## elemental ruthenium [P6₃/mmc], silver atoms randomly occupying ruthenium lattice sites, 12.0 per 100 lattice sites, atoms at rest, averaged over directions
r2SCAN + Kubo-Greenwood on PBEsol geometries results
residual resistivity: 48.6 μΩ cm
residual resistivity per defect concentration: 4.1 μΩ cm per % of sites

## ruthenium monoaluminide [Pm3̄m], silicon atoms randomly occupying aluminum lattice sites, 25.0 per 100 lattice sites, or 50% of the Al sites, atoms at rest, averaged over directions
LDA + Kubo-Greenwood on PBEsol geometries results
residual resistivity: 8.2 μΩ cm
residual resistivity per defect concentration: 0.33 μΩ cm per % of sites

## aluminium [Fm3̄m], titanium atoms randomly occupying aluminum lattice sites, 12.0 per 100 lattice sites, atoms at rest, averaged over directions
PBEsol + Kubo-Greenwood results
residual resistivity: 67.4 μΩ cm
residual resistivity per defect concentration: 5.6 μΩ cm per % of sites

## amorphous W54N36O10, melt-quenched, atoms at rest
r2SCAN + Kubo-Greenwood on PBEsol geometries results
remark: this method missed its lab check on glasses; a learned potential made the glass
residual resistivity: 287 μΩ cm

## nickel monoaluminide [Pm3̄m], platinum atoms randomly occupying nickel lattice sites, 6.1 per 100 lattice sites, or 12% of the Ni sites, atoms at rest, averaged over directions
PBEsol + Kubo-Greenwood results
remark: spin-orbit coupling, which is left out, would probably raise it
residual resistivity: 5.2 μΩ cm
residual resistivity per defect concentration: 0.85 μΩ cm per % of sites

## Ni₆₀Al₁₅N₂₅ (amorphous), melt-quenched, begun with parallel moments, atoms at rest, two spin channels in parallel
LDA + Kubo-Greenwood on PBEsol geometries results
remark: the same calculation in PBEsol missed its lab check on glasses; spin mixing could raise it; some light atoms bonded to each other; a learned potential made the glass
residual resistivity: 217 μΩ cm

## platinum dialuminide [Fm3̄m], random vacancies on the Al sublattice, 5.8 per 100 lattice sites, or 9% of the Al sites, atoms at rest, averaged over directions
r2SCAN + Kubo-Greenwood on PBEsol geometries results
remark: over 15% unsure, as the sampled cells differ; spin-orbit coupling, which is left out, would probably raise it; the lattice partly rebuilt itself on relaxing; a cell changed shape, which a film might not allow
residual resistivity: 48.5 μΩ cm
residual resistivity per defect concentration: 8.4 μΩ cm per % of sites

## molybdenum [Im3̄m], iridium atoms randomly occupying molybdenum lattice sites, 3.0 per 100 lattice sites, atoms at rest, averaged over directions
PBEsol + Kubo-Greenwood results
residual resistivity: 12.2 μΩ cm
residual resistivity per defect concentration: 4.1 μΩ cm per % of sites

## intermetallic IrAl [Pm3̄m], titanium atoms randomly occupying aluminum lattice sites, 6.1 per 100 lattice sites, or 12% of the Al sites, atoms at rest, averaged over directions
PBEsol + Kubo-Greenwood results
remark: over 15% unsure, as the sampled cells differ; spin-orbit coupling, which is left out, would probably raise it; a cell changed shape, which a film might not allow
residual resistivity: 71.5 μΩ cm
residual resistivity per defect concentration: 12 μΩ cm per % of sites

## Zr2Si [I4/mcm], antisite disorder, long-range order parameter 0.74, where 1 is ordered and 0 random, atoms at rest, averaged over directions
PBEsol + Kubo-Greenwood results
remark: not checked against measurements
residual resistivity: 177 μΩ cm

## scandium trialuminide [Pm3̄m], hafnium atoms randomly occupying scandium lattice sites, 2.9 per 100 lattice sites, or 12% of the Sc sites, atoms at rest, averaged over directions
r2SCAN + Kubo-Greenwood on PBEsol geometries results
remark: over 15% unsure, as the sampled cells differ; the extrapolation to zero broadening is over 20% unsure
residual resistivity: 3.5 μΩ cm
residual resistivity per defect concentration: 1.2 μΩ cm per % of sites

## dinickel silicide [Pnma], fluorine atoms randomly occupying nickel lattice sites, 6.2 per 100 lattice sites, or 9% of the Ni sites, atoms at rest, averaged over directions
PBEsol + Kubo-Greenwood results
remark: many defects may have changed form on relaxing
residual resistivity: 117 μΩ cm
residual resistivity per defect concentration: 19 μΩ cm per % of sites

## intermetallic Sc₂Al [P6₃/mmc], scandium atoms randomly occupying aluminum lattice sites, 5.9 per 100 lattice sites, or 18% of the Al sites, atoms at rest, averaged over directions
PBEsol + Kubo-Greenwood results
residual resistivity: 166 μΩ cm
residual resistivity per defect concentration: 28 μΩ cm per % of sites

## copper [Fm3̄m], rhodium atoms randomly occupying copper lattice sites, 12.0 per 100 lattice sites, atoms at rest, averaged over directions
LDA + Kubo-Greenwood on PBEsol geometries results
residual resistivity: 42.7 μΩ cm
residual resistivity per defect concentration: 3.6 μΩ cm per % of sites

## vanadium disilicide [P6₂22], random vacancies on the Si sublattice, 12.2 per 100 lattice sites, or 18% of the Si sites, begun with parallel moments, atoms at rest, averaged over directions, two spin channels in parallel
r2SCAN + Kubo-Greenwood on PBEsol geometries results
remark: spin mixing could raise it; the host has few or slow carriers, so it may be off severalfold; some moments ended antiparallel, which may not be the lowest order; the lattice partly rebuilt itself on relaxing; a cell changed shape, which a film might not allow; this functional tends to overestimate metals' moments
residual resistivity: 226 μΩ cm
residual resistivity per defect concentration: 19 μΩ cm per % of sites

## nickel monosilicide [Pnma], zirconium atoms randomly occupying silicon lattice sites, 12.0 per 100 lattice sites, or 24% of the Si sites, atoms at rest, averaged over directions
r2SCAN + Kubo-Greenwood on PBEsol geometries results
remark: the lattice partly rebuilt itself on relaxing; a cell changed shape, which a film might not allow; not fully relaxed
residual resistivity: 213 μΩ cm
residual resistivity per defect concentration: 18 μΩ cm per % of sites

## titanium disilicide [Fddd], rhenium atoms randomly occupying titanium lattice sites, 2.9 per 100 lattice sites, or 9% of the Ti sites, atoms at rest, averaged over directions
LDA + Kubo-Greenwood on PBEsol geometries results
remark: the extrapolation to zero broadening is over 20% unsure
residual resistivity: 41.6 μΩ cm
residual resistivity per defect concentration: 15 μΩ cm per % of sites

## copper dialuminide [I4/mcm], rhenium atoms randomly occupying copper lattice sites, 11.9 per 100 lattice sites, or 36% of the Cu sites, atoms at rest, averaged over directions
PBEsol + Kubo-Greenwood results
remark: not fully relaxed
residual resistivity: 100 μΩ cm
residual resistivity per defect concentration: 8.4 μΩ cm per % of sites

## intermetallic Zr₄Al₃ [P6/mmm], random vacancies on the Al sublattice, 6.2 per 100 lattice sites, or 14% of the Al sites, atoms at rest, averaged over directions
PBEsol + Kubo-Greenwood results
residual resistivity: 61.7 μΩ cm
residual resistivity per defect concentration: 10 μΩ cm per % of sites

## W₃₀Si₄₅N₂₅ (amorphous), melt-quenched, atoms at rest
r2SCAN + Kubo-Greenwood on PBEsol geometries results
remark: this method missed its lab check on glasses; the true value may be far higher, owing to localization; glasses richer in Si come out far too low; quenched so fast that a real film may be bonded otherwise; not fully relaxed; a learned potential made the glass
residual resistivity: 416 μΩ cm

## Ru₆₀Mo₁₅N₂₅ (amorphous), melt-quenched, atoms at rest
r2SCAN + Kubo-Greenwood on PBEsol geometries results
remark: this method missed its lab check on glasses; a learned potential made the glass
residual resistivity: 136 μΩ cm

## Al3Zr [I4/mmm], randomly placed interstitial C atoms, D023 structure, 5.8 per 100 lattice sites, atoms at rest, averaged over directions
r2SCAN + Kubo-Greenwood on PBEsol geometries results
remark: not checked against measurements
residual resistivity: 44.0 μΩ cm
residual resistivity per defect concentration: 7.6 μΩ cm per % of sites

## elemental tantalum [Im3̄m], magnesium atoms randomly occupying tantalum lattice sites, 6.0 per 100 lattice sites, atoms at rest, averaged over directions
PBEsol + Kubo-Greenwood results
residual resistivity: 29.8 μΩ cm
residual resistivity per defect concentration: 5.0 μΩ cm per % of sites

## wolfram [Im3̄m], chromium atoms randomly occupying tungsten lattice sites, 25.0 per 100 lattice sites, atoms at rest, averaged over directions
r2SCAN + Kubo-Greenwood on PBEsol geometries results
remark: the extrapolation to zero broadening is over 20% unsure; spin-orbit coupling, which is left out, would probably raise it
residual resistivity: 5.1 μΩ cm
residual resistivity per defect concentration: 0.20 μΩ cm per % of sites